Calculated properties

DyIrSi (Pnma, #62)
functional: r2SCAN
shear modulus of elasticity: 78 GPa
elastic modulus (E): 201 GPa